First-principles data

DFT (LDA) predicts that Ti2Rh2CoNi3 (Fmmm) (remark: doubtful: it includes the strain energy of another functional's geometry) has a mixing energy relative to TiRhCo₂ and TiRhNi₂ in the P4/mmm structure of 15.89 meV/atom.

DFT-PBEsol gives Sn₃Hg₅Se₈ (#166) a D(E) averaged from about 0.4 eV below to about 0.4 eV above E_F of 0.293 states/eV per atom.